Computed values

ordered Mg0.125Zn0.875Se (F-43m, cubic), Ca incorporated on the Mg sublattice (Ca(Mg)), an ordered alloy / hybrid DFT (HSE06) / distance from the Ca atom to its nearest neighbour, Se (charge 0) 2.73 Å / displacement of the Ca atom from the lattice site (charge 0) 0.02 Å